Computed values

We ran r2SCAN on Mg2Zr2GaAl (P-6m2) and found that its quadrupole coupling size (Ga) is 12.2 MHz, its highest NQR line (Ga) is 6.09 MHz, its field gradient Vzz (Al) is 1.18 ×10²¹ V/m², its field gradient's asymmetry (Al) is 0.00, its quadrupole coupling size (Al) is 4.18 MHz and its highest NQR line (Al) is 1.25 MHz. When C14H18N2OS (P-1) is calculated with r2SCAN+rVV10, the quadrupole coupling size (S) is 34.2 MHz and the highest NQR line (S) is 18.7 MHz. When ZrTiRu (Imma) is calculated with r2SCAN, the quadrupole coupling size (Ti) is 20.0 MHz, the highest NQR line (Ti) is 4.23 MHz, the field gradient Vzz (Ru) is -10.0 ×10²¹ V/m², the field gradient's asymmetry (Ru) is 0.20, the quadrupole coupling size (Ru) is 112 MHz and the highest NQR line (Ru) is 33.2 MHz. When NiAl2Si2 (nickel aluminum silicide) (Immm) is calculated with r2SCAN, the quadrupole coupling size (Al) is 7.79 MHz, the highest NQR line (Al) is 2.31 MHz, the field gradient Vzz (Si) is 3.03 ×10²¹ V/m² and the field gradient's asymmetry (Si) is 0.36. We ran r2SCAN on PdSb2O4 (P4/ncc) and found that its quadrupole coupling size (O) is 5.51 MHz and its highest NQR line (O) is 1.64 MHz. We ran r2SCAN on SrMgSn(PO4)2 (P-1) and found that its quadrupole coupling size (Mg) is 10.5 MHz, its highest NQR line (Mg) is 2.95 MHz, its field gradient Vzz (Sn) is -25.1 ×10²¹ V/m² and its field gradient's asymmetry (Sn) is 0.18. We ran r2SCAN on the Ti-Nb-Mn compound TiNbMn2 (P4/mmm) and found that its quadrupole coupling size (Nb) is 2.25 MHz, its highest NQR line (Nb) is 0.376 MHz, its field gradient Vzz (Mn) is -0.15 ×10²¹ V/m², its field gradient's asymmetry (Mn) is 0.00, its quadrupole coupling size (Mn) is 1.22 MHz and its highest NQR line (Mn) is 0.367 MHz. We ran r2SCAN+rVV10 on RbTlCaBr6 (rubidium thallium calcium bromide) (P-31c) and found that its quadrupole coupling size (Br) is 196 MHz and its highest NQR line (Br) is 100 MHz. We ran r2SCAN on SnCdGeO5 (C2/c) and found that its quadrupole coupling size (Ge) is 13.6 MHz and its highest NQR line (Ge) is 2.11 MHz. When the Hf-Zr-Pd compound HfZrPd (I4mm) is calculated with r2SCAN, the quadrupole coupling size (Zr) is 11.0 MHz, the highest NQR line (Zr) is 3.31 MHz, the field gradient Vzz (Pd) is -6.56 ×10²¹ V/m², the field gradient's asymmetry (Pd) is 0.00, the quadrupole coupling size (Pd) is 105 MHz and the highest NQR line (Pd) is 31.4 MHz. We ran r2SCAN on HgMnIO6 (C2) and found that its quadrupole coupling size (I) is 98.4 MHz and its highest NQR line (I) is 29.3 MHz. We ran r2SCAN+rVV10 on MnTiS4 (manganese titanium sulfide) (P2/m) and found that its quadrupole coupling size (Ti) is 8.41 MHz and its highest NQR line (Ti) is 1.78 MHz. When Ca2Rh3As4 (calcium rhodium arsenide) (Fmmm) is calculated with r2SCAN, the quadrupole coupling size (As) is 120 MHz and the highest NQR line (As) is 60.0 MHz. We ran r2SCAN on the Zr-Ti-Ni compound Zr2TiNi (P4mm) and found that its quadrupole coupling size (Ni) is 8.26 MHz and its highest NQR line (Ni) is 4.13 MHz. When AuSc4GeO (Cmcm) is calculated with r2SCAN, the quadrupole coupling size (O) is 2.12 MHz and the highest NQR line (O) is 0.636 MHz. When AcAgCl4 (actinium silver chloride) (C2/m) is calculated with r2SCAN+rVV10, the quadrupole coupling size (Cl) is 7.06 MHz and the highest NQR line (Cl) is 3.67 MHz.